[r2SCAN meta-GGA] VAg3Te4 [P-43m]: calculated Eg^dir = 0.837 eV
[optB88-vdW] Mn3Ir3CrV [P-6m2] (remark: doubtful: it includes the strain energy of another functional's geometry): ΔEf = -0.2 eV per atom